Calculated properties

## GaAl<sub>7</sub>N<sub>8</sub> (space group Cm), boron substituting for gallium, atomically ordered alloy
DD-RSH-CAM results
full width at half maximum of the emission band at 300 K for electron capture at charge +1: 0.74 eV

## YAG (Y3Al5O12) (space group Ia-3d), Nb on Y's site
HSE06 results
full width at half maximum of the emission band at 300 K for electron capture at charge +2: 0.72 eV

## MgZnSe<sub>2</sub> (space group P-4m2), arsenic substituting for magnesium, atomically ordered alloy
HSE06 results
300 K emission peak width (FWHM) for capture of a VBM hole by the 0 charge state: 0.54 eV

## InAl<sub>3</sub>As<sub>4</sub> (space group P-43m), tin substituting for arsenic, atomically ordered alloy
HSE06 results
remark: not checked against measurements
full width at half maximum of the emission band at 300 K for electron capture at charge 0: 0.30 eV

## ScAl<sub>7</sub>N<sub>8</sub> (space group Cm), vanadium substituting for aluminum, ordered-alloy cell, site 2a, N coordination number 4, mean interatomic distance to these N atoms 1.91 Å
HSE06 results
remark: this method missed its lab check on levels
full width at half maximum of the emission band at 300 K for electron capture at charge +1: 0.69 eV

## Al<sub>2</sub>SbAs (space group P-4m2), germanium substituting for antimony, atomically ordered alloy
DD-RSH-CAM results
remark: not converged with the cell's size; this method missed its lab check on levels
full width at half maximum of the emission band at 300 K for electron capture at charge 0: 0.29 eV

## InAl<sub>3</sub>P<sub>4</sub> (space group P-43m), copper substituting for indium, atomically ordered alloy
HSE06 results
remark: this method missed its lab check on levels
300 K emission peak width (FWHM) for capture of a VBM hole by the -2 charge state: 0.26 eV

## Al<sub>7</sub>BN<sub>8</sub> (space group Cm), chromium substituting for boron, atomically ordered alloy
HSE06 results
remark: this method missed its lab check on levels
300 K emission peak width (FWHM) for capture of a VBM hole by the -1 charge state: 0.63 eV

## ferroelectric LiTaO3 (space group R3c), Ag on Li's site
HSE06 results
remark: a charge may not be stable
full width at half maximum of the emission band at 300 K for electron capture at charge +1: 0.76 eV

## alpha-AlF3 (space group R-3c), Se on F's site
HSE06 results
remark: not checked against measurements
300 K emission peak width (FWHM) for capture of a VBM hole by the -1 charge state: 0.81 eV

## InAlP<sub>2</sub> (space group P-4m2), rhodium substituting for indium
DD-RSH-CAM results
full width at half maximum of the emission band at 300 K for electron capture at charge +1: 0.25 eV

## MgAl2O4 spinel (space group Fd-3m), P on O's site
DD-RSH-CAM results
remark: this method missed its lab check on levels
300 K emission peak width (FWHM) for capture of a VBM hole by the -1 charge state: 0.80 eV

## rutile GeO<sub>2</sub>, gadolinium substituting for germanium
HSE06 results
remark: not checked against measurements
full width at half maximum of the emission band at 300 K for electron capture at charge 0: 0.72 eV

## hafnon (HfSiO<sub>4</sub>), manganese substituting for silicon
HSE06 results
remark: this method missed its lab check on levels
full width at half maximum of the emission band at 300 K for electron capture at charge 0: 0.91 eV

## GaP, lead substituting for gallium
DD-RSH-CAM results
remark: a charge may not be stable; this method missed its lab check on levels
300 K emission peak width (FWHM) for capture of a VBM hole by the 0 charge state: 0.28 eV

## monoclinic As<sub>2</sub>Se<sub>3</sub> (space group P2<sub>1</sub>/c), interstitial chromium atom
HSE06 results
remark: a lower state may be missing; this method missed its lab check on levels
300 K emission peak width (FWHM) for capture of a VBM hole by the +1 charge state: 0.24 eV

## Ga<sub>3</sub>AlP<sub>4</sub> (space group P-43m), titanium substituting for aluminum, atomically ordered alloy
DD-RSH-CAM results
remark: this method missed its lab check on levels
300 K emission peak width (FWHM) for capture of a VBM hole by the -1 charge state: 0.21 eV

## luzonite Ga<sub>3</sub>AlAs<sub>4</sub> (space group P-43m), carbon substituting for aluminum, atomically ordered alloy
DD-RSH-CAM results
remark: a charge may not be stable; this method missed its lab check on levels
300 K emission peak width (FWHM) for capture of a VBM hole by the 0 charge state: 0.23 eV

## Al<sub>4</sub>Sb<sub>3</sub>As (space group P-43m), tin substituting for antimony, atomically ordered alloy
DD-RSH-CAM results
remark: not converged with the cell's size; this method missed its lab check on levels
full width at half maximum of the emission band at 300 K for electron capture at charge 0: 0.23 eV

## bromellite (BeO), gadolinium substituting for beryllium
HSE06 results
remark: the carriers may be the host's own; this method missed its lab check on levels
300 K emission peak width (FWHM) for capture of a VBM hole by the 0 charge state: 0.80 eV